{"formula": "SiF adsorbed on Si-terminated NbSi2(10-12) precovered with 13.7 Si per nm²", "case": "1.53 nm² cell", "xc": "optB88-vdW//rev-vdW-DF2", "remark": "the same calculation in rev-vdW-DF2 missed its lab check on clean surfaces; the surface itself rearranges; the layer has a lower arrangement that the search missed", "ΔE_f (vs. HF(g), SiH4(g), H2(g)) [eV]": -1.29, "coverage-induced change in adsorption energy from the clean surface (positive if weaker) [eV]": 0.48}